1. cubic Y2O3 [Ia-3], Hf on Y's site next to N on O's site, charge -1, spin 1/2, on the Y site with 6 O at a mean 2.28 Å, about C1 symmetry, nucleus: O with 4 Y at 2.22 to 2.29 Å, 4.16 Å from the atom with the most spin: r2SCAN on HSE06 geometries quadrupole coupling eQVzz/h of ¹⁷O -0.95 MHz, net spin on the atom (in its Voronoi cell) 0.065 electrons
2. In_i in amorphous HfO2, charge +1, mean over cells' lowest sites: r2SCAN (remark: this method missed its lab check; a learned potential made the glass) distance from In to its nearest atom 2.17 Å
3. amorphous InGaZnO4 with 6.9 OH per nm², band of the Ga-O stretch of O bonded to Ga and Si (one mode per cell) at the reacting site before the step O-SiH2(NHtBu)* + H2O → O-SiH2(OH)* + tBuNH2 (earlier: SiH2(NHtBu)2 binds at O-H and loses NHtBu as tBuNH2), 1.2 nm² cell: PBEsol (remark: one small patch, and a learned potential made the glass) mean length of the stretching bonds 1.799 Å
4. clean Co(0001) surface, surface Co atom (bonded to 9 Co, and to Cl and Hf of the adsorbate; 0.1 Å above the adsorbate-free surface's top heavy atom; one of 2 alike) beside intact adsorbed HfCp2Cl2, coverage 1.19 per nm²: r2SCAN+rVV10 shortest bond length Co-Co 2.42 Å, longest bond length Co-Co 2.54 Å, bond length Co-Cl (to the adsorbate) 2.42 Å, bond length Co-Hf (to the adsorbate) 3.04 Å
5. otherwise H-terminated Ge(001)-(2×1), reaction SiH2Cl2(g) → SiH2Cl* + Cl* (dissociative adsorption; SiH2Cl goes to the P atom and Cl to the Ge atom) at the two atoms of one dimer (bare Ge and bare P), 2.56 nm² cell: r2SCAN+rVV10 Si-P distance at the transition state (a bond that the reaction forms) 2.45 Å, Cl-Ge distance at the transition state (a bond that the reaction forms) 3.49 Å, Si-Cl distance at the transition state (a bond that the reaction breaks) 2.16 Å, lower bound on the transition state's imaginary frequency 67 cm-1
6. metathesis reaction MoO2(C2H5)Cl + Zn(C2H5)2 → MoO2(C2H5)2 + Zn(C2H5)Cl in the gas phase: ωB97M-V on a saddle from the learned potential OrbMol-v2 (remark: not checked against measurements; DFT didn't confirm this saddle) transition-state electronic energy relative to the separated reactants (singlet path) -24.2 kJ/mol
7. amorphous In-Ga-Zn-O (In:Ga:Zn = 10:1:1), hydroxyl's O at interstitial H (charge -1; with two electrons trapped on metals): r2SCAN (remark: such values missed their lab check; a learned potential made the glass; most sites may ionize in a larger cell; some sites aren't minima in HSE06; most sites include a lasting rearrangement of the glass; most sites are probably less stable than at charge +1) size of the quadrupole coupling C_Q of ¹⁷O (mean over 30 sites) 5.58 MHz, size of the quadrupole coupling C_Q of ¹⁷O (lowest of 30 sites) 3.96 MHz, size of the quadrupole coupling C_Q of ¹⁷O (highest of 30 sites) 7.09 MHz, scatter (1σ) of the size of the quadrupole coupling C_Q of ¹⁷O (over 30 sites) 0.83 MHz, size of the quadrupole coupling C_Q of ¹⁷O (mean over the 7 sites where it's bonded to 2 In) 5.70 MHz, size of the quadrupole coupling C_Q of ¹⁷O (mean over the 3 sites where it's bonded to 2 In and 1 Ga) 5.58 MHz
8. Sb-site-doped InSb (F-43m) with 9.0×10²⁰ Ge atoms per cm³ (6.25% of that sublattice), periodic array of neutral dopants, at the undoped r2SCAN+rVV10 lattice, no spin-orbit coupling: LAK on r2SCAN geometries (remark: the same calculation in HSE06 missed its lab check) rise of the absorption edge 0.524 eV, optical effective mass of the holes 0.402 m_e, unscreened plasma energy 1.76 eV
9. AlN(10-10), with one OH on each top Al and one H on each top N, etch step *Al + *NH + HF(g) + H2O(g) → *Al-F + *NH-H + H2O(g) (HF splitting its H-F bond over Al and NH, with H2O as the proton's relay), 0.93 nm² cell: r2SCAN+rVV10 (remark: not checked against measurements; other bonds change too; the surface is metastable, as it has a lower form) reaction energy (from the separated reactants to the separated products) -0.92 eV
10. amorphous GaZnO_x (Ga/Zn = 1/2), O atom (bonded to 1 Ga and 2 Zn; to 1 Ga and 3 Zn without the defect; 3.93 Å from the defect) at interstitial H (charge -1; as a hydroxyl; nearest metals Ga at 2.4 Å, Ga at 2.5 Å, Zn at 2.8 Å, Ga at 2.8 Å and Zn at 3.3 Å): HSE06 on r2SCAN geometries (remark: such values missed their lab check; a learned potential made the glass; it may ionize in a larger cell; metals trap two of the electrons, and in HSE06 such forms are almost never as stable as charge +1; includes a lasting rearrangement of the glass) quadrupole coupling C_Q of ¹⁷O 4.72 MHz
11. the aqueous cleavage of the Al-O bond of Al(OH)2(H2O)-OAl(OH)2(H2O) (a cluster model of Al2O3) by acetic acid, 3 further explicit waters, etchant at 1 mol/L, a path on which the metal first binds the new group: PBE0-D3(BJ)/SMD//B3LYP-D4 (remark: this method missed its lab check; the metal has fewer neighbors than in many solids, so may react far more easily than its film; the metal may hold too few waters; ωB97M-V's barriers on metals are below measured ones; forms with a further bridge, which can be much lower, were left out) log10 of the Eyring rate per bond in s⁻¹ (25 °C, 1 mol/L of etchant) 3.6
12. H_i near the o-HfO2(100)/a-SiO2 interface, 1.0 Å into the amorphous SiO2 from interface 2, bonded to 1 O at charge +1, bonded to 1 Hf + 1 Si at charge -1, Fermi level at the VBM of orthorhombic HfO2, against H2 molecules: HSE06 (remark: one site in one model; not checked against measurements) formation energy (charge +1) -4.43 eV, formation energy (charge -1) 4.64 eV
13. 4H-carborundum, defect pair of a nitrogen-on-carbon substitution and an oxygen-on-carbon substitution, on the hexagonal site of C and the quasi-cubic site of C, net spin 0 μB at charge +1 and 1 μB at charge 0, in a metastable form at charge +1: r2SCAN (remark: one charge is never the lowest (negative U); such values missed their lab check) relaxation energy (charge +1, from the geometry of charge 0) 0.91 eV, Huang Rhys factor (charge +1, from the geometry of charge 0) 20, effective phonon energy (charge +1, along the +1/0 configuration coordinate) 42 meV, effective phonon energy (charge 0, along the +1/0 configuration coordinate) 33 meV, emission width at 0 K (hole capture at charge 0) 0.35 eV
14. nickel (Ni) [Fm-3m], in tension along [100], other stresses relaxed: RPBE (remark: not checked against measurements; in PBEsol an instability sets in before the peak) engineering tensile strain at the peak stress 35 %
15. near-interfacial V_O in an amorphous La2O3/HfO2 bilayer, both layers amorphous, 5.2 Å into the amorphous HfO2 from interface 2, at a site bonded to 3 Hf: HISS (remark: one site in one model; includes a wider rearrangement of the stack; not converged with the cell's size; a lower structure may be missing; the same calculation in HSE06 missed its lab check) effective correlation energy U (charge +1) -0.49 eV
16. WO3 [P21/c], Be on W's site: r2SCAN (remark: this charge state isn't settled) local moment on the Be atom (charge +1, in its PAW sphere) 0.00 μB
17. InP(110) slab, initially bare, with H surface coverage of 10.9 atoms per square nanometre, 1.47 nm² cell: r2SCAN+rVV10 (remark: a rebuilt layer, which a real surface needn't reach) mean Bader charge before the modification (lifted surface P bonded to 3 H of the added atoms) -0.82 e, mean Bader charge after the modification (lifted surface P bonded to 3 H of the added atoms) 1.59 e, mean length of the intact back bonds to In before the modification (lifted surface P bonded to 3 H of the added atoms) 2.509 Å, mean length of the intact back bonds to In after the modification (lifted surface P bonded to 3 H of the added atoms) 2.723 Å
18. the reaction CoCl2* → CoCl* + Cl* on Co/Si-terminated CoSi(100) precovered with 8.5 Cl per nm², 1.17 nm² cell: harmonic transition-state theory on RPBE//rev-vdW-DF2 (remark: the barrier may be too high, as the path starts above the reactants' lowest state; the surface itself rearranges; the layer rearranges into a higher form than its reference, and a lower one may exist; any barrier to entering the layer is left out; only an estimate, as no saddle converged) log10 of the reaction probability per collision from the gas (300 °C, if the layer doesn't block it) -26.7
19. reaction Ru(CH3)Cp(CO)2* → Ru(CH3)Cp(CO)* + CO* on Ru(0001) precovered with 10.1 O per nm², 1.59 nm² cell: harmonic transition-state theory on rev-vdW-DF2 (remark: this method missed its lab check on clean surfaces' barriers; may be too fast, as any rise to the separated fragments isn't counted) log10 of the forward rate constant in s⁻¹ (200 °C) 11.5, log10 of the forward rate constant in s⁻¹ (300 °C) 11.8, log10 of the forward rate constant in s⁻¹ (400 °C) 12.0, log10 of the reaction probability per collision from the gas (300 °C, if the layer doesn't block it) 0.0
20. reaction Ir(MeCp)(chd)* + O* → Ir(cyclo[C(CH2)CHCHCHCH])(chd)* + OH* on Ir(211) precovered with 7.7 O per nm², 1.82 nm² cell, chd: 1,3-cyclohexadiene: harmonic transition-state theory on r2SCAN+rVV10//rev-vdW-DF2 (remark: the same calculation in rev-vdW-DF2 missed its lab check on clean surfaces' barriers; an adsorbate's ring lies on the surface, and has nearly left its metal; an adsorbed state may be short-lived; the barrier may be too low, as DFT didn't follow the whole path; may be too fast, as any rise to the separated fragments isn't counted) log10 of the forward rate constant in s⁻¹ (200 °C, per site at unit coverages) 5.3, log10 of the forward rate constant in s⁻¹ (300 °C, per site at unit coverages) 6.5, log10 of the forward rate constant in s⁻¹ (400 °C, per site at unit coverages) 7.3
21. bixbyite In2O3 [Ia-3], B on In's site, C2-symmetric In site, charge +3, 1 unpaired electron, B relaxed off the site, no free-carrier scattering, 1e20 defects/cm³: PBEsol (partly with r2SCAN force constants) + T-matrix and Boltzmann transport (remark: the same calculation in r2SCAN missed its lab check on dopants that give free carriers; leaves out scattering by the defect's spin or reorientation; rough, as an atom is too loosely held to be harmonic) mean phonon-defect scattering rate from the mass change alone (0.5 THz) 0.014 ns⁻¹, mean phonon-defect scattering rate from the mass change alone (1 THz) 0.20 ns⁻¹, mean phonon-defect scattering rate from the mass change alone (1.5 THz) 0.92 ns⁻¹, mean phonon-defect scattering rate from the mass change alone (2 THz) 2.7 ns⁻¹, mean phonon-defect scattering rate from the mass change alone (3 THz) 11 ns⁻¹, mean phonon-defect scattering rate from the mass change alone (4 THz) 34 ns⁻¹
22. germanium dangling bond back-bonded to three germanium atoms near the interface of SiO2 with Ge(001), 0.7 Å into the Ge from interface 1, total charge 0, reaction: Ge• + NH3 → Ge-NH2 + H: r2SCAN + transition-state theory with a kT/h prefactor (remark: one path at one site in one model; the released atom ends up bonded, not free; the bonds that change differ from those named; the end differs between HSE06 and r2SCAN; not checked against measurements) log10 of the zero-point-corrected reverse rate per second (at 125 °C) 2.9, log10 of the zero-point-corrected reverse rate per second (at 400 °C) 7.2
23. loss of Cl⁺ from gas-phase Nb(CF3)Cl4⁺ leaving neutral Nb(CF3)Cl3: ωB97M-V//ωB97X-D3(BJ) (remark: not checked against measurements) dissociation energy at 0 K 6.82 eV
24. Ge-H oxidation of the Ge model cluster Ge(GeH3)3-H by ClO⁻(aq), 3 further explicit waters, etchant at 1 mol/L, one-step oxidation: PBE0-D3(BJ)/SMD//B3LYP-D4 (remark: this method missed its lab check) Gibbs energy of the reactant complex relative to the separated reactants (25 °C) 29.2 kJ/mol, Gibbs energy of the transition state relative to the separated reactants (Ge-O forms, H-O forms, Ge-H breaks and O-Cl breaks, 25 °C) 84.4 kJ/mol, Gibbs energy of the product complex relative to the separated reactants (25 °C) -308.2 kJ/mol
25. hydrogen interstitial defect in amorphous In-Al-Zn oxide of metal composition In:Al:Zn = 3:1:2, 154-atom sample no. 2, Fermi level at the conduction band minimum, against ½H2: HSE06 (remark: a learned potential made the glass; the activation energy is too high, to judge by measurements on In-Ga-Zn oxides) lowest formation energy plus long-range migration barrier (charge +1) 0.22 eV
26. elemental silicon (Si), defect pair of a substitutional carbon atom and a substitutional sulfur atom, net spin 1 μB at charge +1 and 0 μB at charge 0: HSE06 mass-weighted displacement ΔQ between the charge states (+1/0) 0.83 amu^½ Å, largest displacement of an atom between the charge states (+1/0) 0.06 Å
27. hydroxylated α-cristobalite SiO2(101) (single silanols, 4.9 OH/nm²), O atom (in a molecule with no bond to the surface; bonded to C and Si; accepting an H bond from O; one of 3 alike) of intact adsorbed SiMe(OMe)3, coverage 0.61 per nm²: r2SCAN ΔSCF on r2SCAN+rVV10 geometries (remark: its lab check passed, but had no case like this) core-level O 1s binding energy (from the vacuum level of the adsorbate-free surface, calibrated to one measured line) 538.65 eV, core-level O 1s binding-energy shift (relative to the substrate's own line) 0.68 eV, initial-state part of the O 1s shift (relative to the substrate's own line) 0.61 eV, final-state (screening) part of the O 1s shift (relative to the substrate's own line) 0.07 eV
28. amorphous HfO2 with 6.7 F per nm², surface Hf atom (bonded to 5 O and F, and to F of the adsorbate; 3.1 Å below the adsorbate-free surface's top heavy atom) beside intact adsorbed BF3, coverage 0.84 per nm²: r2SCAN+rVV10 (remark: one small patch, and a learned potential made the glass; the surface is metastable, as it has a lower form) shortest bond length Hf-O 2.06 Å, longest bond length Hf-O 2.26 Å, bond length Hf-F 2.10 Å, bond length Hf-F (to the adsorbate) 2.23 Å
29. I2 adsorbed on a MnP-type RhSi(011) slab (axes b < a < c), Si-terminated and precovered with 8.8 Cl per nm², 1.58 nm² cell: optB88-vdW//rev-vdW-DF2 (remark: the same calculation in rev-vdW-DF2 missed its lab check on clean surfaces; an adsorbed state may be short-lived) change in adsorption energy from the clean surface (positive if weaker) 0.49 eV
30. amorphous Hf2Si2O5N2 network, reaction Hf-O + NH3 → Hf-NH2 + H-O of one molecule with one Hf-O bond, at one 2.33 Å bond picked as typical, with the attacked Hf bonded to 5 O and 2 N, and the leaving O to 1 Si and 2 Hf at angles of 87° and 108° to the bond, at the transition state: r2SCAN+rVV10 (remark: a learned potential made the glass; other bonds change too; the attacked bond doesn't fully break) imaginary wavenumber with the rest of the glass held still 433 cm-1, distance from the attacked Hf to the leaving O 2.82 Å, distance from the attacked Hf to the molecule's N 2.28 Å, distance from the molecule's N to the transferred H 1.44 Å, distance from the leaving O to the transferred H 1.07 Å
31. the reaction cyclo[C(CH2CH3)CH2CH2CHCH]* → EtCpH* + H* on Rh(100), EtCpH: 1-ethylcyclopentadiene: harmonic transition-state theory on RPBE//rev-vdW-DF2 log10 of the forward rate constant in s⁻¹ (200 °C) 10.5, log10 of the forward rate constant in s⁻¹ (300 °C) 10.8, log10 of the forward rate constant in s⁻¹ (400 °C) 11.1, log10 of the backward rate constant in s⁻¹ (300 °C, per site at unit coverages) 7.5
32. transition state of the gas-phase ligand exchange Rh(hfac)(CO)2 + Si2H6 → RhH(CO)2 + CF3C(O)CHC(CF3)OSiH2SiH3, singlet path, step 1 of 2; hfac: hexafluoroacetylacetonate: ωB97X-D3(BJ) Rh-O distance (bond that the reaction breaks) 2.06 Å, Rh-O Mayer bond order (bond that the reaction breaks) 0.61, Si-H distance (bond that the reaction breaks) 1.64 Å, Si-H Mayer bond order (bond that the reaction breaks) 0.59, Rh-H distance (bond that the reaction forms) 1.70 Å, Rh-H Mayer bond order (bond that the reaction forms) 0.44